Calculated properties

compound, space group, system, theory, remark, result
Br⁺ fragment ion production via e⁻ + SOBr₂ → SOBr + Br⁺ + 2e⁻ in the gas phase, -, -, ωB97M-V//ωB97X-D3(BJ), not checked against measurements, thermodynamic energy threshold E_thr at 0 K 13.22 eV
[Mn(HO₂)₂(H₂O)₄]⁰(aq), -, "octahedral, sextet, ligand bound by 2 O, protonated at O ×2; ligand, in any protonation state: peroxide", ωB97M-V/SMD//B3LYP-D4 with no outer waters, -, HOMO level -8.226 eV; LUMO energy (may be a diffuse state) 0.622 eV; solvation free energy (continuum model) -186.2 kJ/mol; electric dipole moment 11.96 D
low-density a-InGaZnO₄ (ρ = 5.24 g/cm³), -, "Zn atom (neighbours O at 1.81, 1.85 and 1.97 Å; nearest metal Ga at 2.89 Å; 2.44 Å from the defect) at an O vacancy (charge +2; the missing O was bonded to 2 In and 2 Zn; nearest metals In at 2.4 Å, Zn at 2.4 Å, Zn at 2.5 Å, In at 2.7 Å and Ga at 3.4 Å)", r2SCAN, such values missed their lab check; a learned potential made the glass, ⁶⁷Zn quadrupole coupling C_Q (eQV_zz/h) 55.1 MHz; quadrupolar asymmetry parameter ηQ 0.69
bilayer of WSSe (S-W-Se from the bottom) on WSSe (Se-W-S from the bottom) sliding from AbA BcB to AbA CaC stacking, -, "registry given bottom first, anions in caps", rev-vdW-DF2, not checked against measurements; sensitive to the choice of valence shells, binding energy between the layers 22.41 meV/Å^2; barrier height along the sliding path 16.81 meV per unit cell; sliding energy barrier per unit area 1.857 meV/Å^2; τ_max for interlayer sliding 504 MPa
Cu solute atom at the [0001]-tilt Σ7 (213̄0) symmetric GB in hexagonal close-packed Ru, -, 1 solute atom per 0.61 nm², r2SCAN, only its sign was checked against measurements; the host has moments that may be an artifact, "Rice-Wang change in work of separation per solute atom, solute at its most stable site on either fracture surface (negative if embrittling) -0.74 eV; ΔW_sep (solute at its lowest-energy fracture-surface site) -0.19 J m-2"
hcp Pb, "P6₃/mmc, no. 194", "single-crystalline, (112̄0) top surface, I ∥ [0001], specularity parameter p = 0 at all surfaces", r2SCAN + a Boltzmann size-effect model, not checked against measurements; the phonons aren't converged; the lattice has imaginary phonons at 295 K in one or more functionals, "ρ(295 K) of a square wire, w = h = 5 nm 34.2 uOhm cm; ρ(295 K) of a square wire, w = h = 10 nm 29.8 uOhm cm; ρ(295 K) of a square wire, w = h = 20 nm 27.3 uOhm cm"
CsCl-type RuAl(110) / about 5 Å of melt-quenched TiN / CsCl-type RuAl(110) junction, -, "most stable of 3 small samples, stacking sequence given bottom to top, close-packed rows aligned", PBEsol, the same calculation in r2SCAN missed its lab check; a learned potential made the glass; the film has reacted with the leads, "rigid W_sep at the weakest rigid cut 3.92 J m-2; relaxed W_sep, weakest rigid-cut plane 2.61 J m-2; rigid work of separation (between the lower RuAl and the TiN) 3.92 J/m²; rigid work of separation (between the TiN and the upper RuAl) 4.25 J/m²"
single Pd atom on freestanding h-BN monolayer with a 21.8° tilt grain boundary of pentagon-heptagon (5-7) pairs containing B-B bonds, -, "landing site when arriving from above, periodic 96-atom sheet", r2SCAN+rVV10, "the cell has a second, opposite boundary", ε_HOMO relative to E_vac on the atom's side -4.59 eV; lowest unoccupied level relative to vacuum on the atom side -2.61 eV
wurtzite AlN co-doped with Ca (8.33% of cation sites) and Ti (8.33% of cation sites), -, "(0001)-oriented film at -2% biaxial strain, single Al₄₀Ca₄Ti₄N₄₈ special quasirandom structure", r2SCAN+rVV10, not checked against measurements, static relative permittivity εr normal to c at constant strain 8.74; clamped static relative permittivity along the c axis 10.92
fourth intermediate in the aqueous cleavage of the Si-N bond of Si(NHSiH3)F2-NHSiH3 (a cluster model of silicon nitride) by water (helped by H3PO4), -, "3 further explicit waters, etchant at 1 mol/L, associative path; at this point: adduct", B3LYP-D4/C-PCM, -, Si–N distance to the leaving group 1.921 Å
gas-phase reaction BMe3(C2H4) → BMe3 + C2H4, -, -, ωB97M-V//PBE0-D3(BJ), this method missed its lab check; a ligand is only loosely held, DH_298 (bond dissociation enthalpy) 4.3 kJ/mol; reaction free energy at 298 K and 1 bar -26 kJ/mol; reaction free energy at 500 K and 1 bar -51 kJ/mol; reaction free energy at 700 K and 1 bar -75 kJ/mol
gas-phase reaction WCl5(NH3) → WCl5 + NH3, -, -, a collision-limit estimate on ωB97M-V//PBE0-D3(BJ), not checked against measurements; spin-orbit coupling is treated only roughly, log10 of the upper-bound first-order rate constant (s⁻¹) in the high-pressure limit at 200 °C 4.3; log10 of the upper-bound first-order rate constant (s⁻¹) in the high-pressure limit at 300 °C 6.4; log10 of the upper-bound first-order rate constant (s⁻¹) in the high-pressure limit at 400 °C 7.9
amorphous In-Ga-Zn-O (In:Ga:Zn = 1:1:2), -, "O atom (bonded to 2 In and 1 Zn; 3.26 Å from the defect) at interstitial H (charge -1; as a hydroxyl; nearest metals In at 2.5 Å, In at 2.6 Å, Zn at 2.6 Å, Zn at 2.8 Å and In at 2.9 Å)", LAK on r2SCAN geometries, "such values missed their lab check; a learned potential made the glass; metals trap two of the electrons, and in HSE06 such forms are almost never as stable as charge +1", oxygen-17 quadrupolar coupling C_Q 6.09 MHz
Si substituting for Co at the coincidence interface of B20 CoSi(001) with TiN(001), -, "one antisite atom per 0.77 nm², 4:9 coincidence of surface cells, 0° rotation, TiN strained by -2.4% and -2.4%", RPBE, "the same calculation in r2SCAN missed its lab check; an idealized interface, with no sites tried inside the TiN; the interface was relaxed in a higher electronic state; the host has moments that may be an artifact", "Rice–Wang cohesion change ΔW_sep per antisite atom on the TiN fracture surface (negative means embrittling, positive means strengthening) 0.79 eV"
metal-insulator-metal stack of monoclinic (010) HfO₂ with (001) TiN electrodes, -, Ti atom (bonded to 5 N at 2.05 to 2.16 Å; 2.1 Å from the defect's centre; in the electrode's outer plane) at an O vacancy (2.0 Å into the monoclinic HfO2(010) from the electrode's outer plane) in a stack, LAK ΔSCF on r2SCAN geometries, "atoms' shifts narrowly missed their lab check; one small model of the interface; the stack has a lower, rebuilt form", "ΔBE (Ti 2p, same atom, with defect minus without) -0.30 eV"
gaseous Co(OSi(NH2)3)(CO)2, -, -, ωB97X-D3(BJ), a ground state's spin is unsure, dipole moment μ 2.31 D
the gas-phase reaction Si(iBu)(OMe)3 → SiH(OMe)3 + Me2C=CH2, -, -, transition-state theory on CCSD(T)//PBE0-D3(BJ), not checked against measurements, "common logarithm of the unimolecular rate coefficient in the high-pressure limit (s⁻¹), 200 °C -22.0; common logarithm of the unimolecular rate coefficient in the high-pressure limit (s⁻¹), 300 °C -15.8; common logarithm of the unimolecular rate coefficient in the high-pressure limit (s⁻¹), 400 °C -11.5"
gas-phase reaction BEt3 → BHEt2 + C2H4, -, -, PBE0-D3(BJ)//ωB97M-V, the same calculation in ωB97M-V missed its lab check; the saddle lies below the separated products, one-step enthalpic barrier at 298 K 136.6 kJ/mol
amorphous In-Ga-Zn-O (In:Ga:Zn = 2:3:1), -, O atom (of those within 4 Å) whose 1s level changes most at an O vacancy (charge 0), HSE06 on r2SCAN geometries, such values missed their lab check; a learned potential made the glass; some sites may ionize in a larger cell, mean abs(C_Q) of ¹⁷O over 7 sites 4.26 MHz; min abs(C_Q) of ¹⁷O over 7 sites 3.14 MHz; highest absolute value of C_Q(¹⁷O) across 7 sites 5.84 MHz; 1σ width of the distribution of oxygen-17 quadrupolar coupling (C_Q) magnitudes over 7 sites 0.94 MHz
gas-phase dissociative electron attachment e⁻ + GaMe(NCO) → Ga(NCO) + CH3⁻, -, -, r2SCAN-D4//ωB97X-D3(BJ), not checked against measurements, thermodynamic energy threshold E_thr at 0 K 1.07 eV
surface reaction CH₂CCHC* + O* ⟶ CHCCHC* + OH* on the Rh(111) slab, -, -, harmonic transition-state theory on optB88-vdW//rev-vdW-DF2, the same calculation in rev-vdW-DF2 missed its lab check on barriers, "log10 of the forward reaction rate per site in s⁻¹ at unit coverages and 200 °C -2.2; log10 of the forward reaction rate per site in s⁻¹ at unit coverages and 300 °C 0.6; log10 of the forward reaction rate per site in s⁻¹ at unit coverages and 400 °C 2.5; log10 kb (s⁻¹ per site, unit coverages) at 300 °C 3.0"
pristine iridium (111) substrate, -, "F atom (bonded to Ir of the surface; one of 2 alike) of reacted F2 (split into 2 × F (on Ir)), θ = 0.98 nm⁻²", PBEsol ΔSCF on r2SCAN+rVV10 geometries, not checked against measurements; other products may be lower, "ΔEB(F 1s) vs. F bonded to F in F₂(g), Φ of the adsorbate-free surface added -9.26 eV"
amorphous In-Ga-Zn-O (In:Ga:Zn = 4:2:3), -, "O atom (bonded to 1 In, 2 Ga and 1 Zn at 2.00 to 2.13 Å), defect-free, melt-quenched sample 4", r2SCAN with semicore states, such values missed their lab check; a learned potential made the glass, oxygen-17 quadrupolar coupling C_Q 1.11 MHz
ZrAl, Cmcm, Zr on Al's site, RPBE + dilute-defect thermodynamics, not checked against measurements, "E_f,eff (low T, stoichiometric composition) 1.18 eV"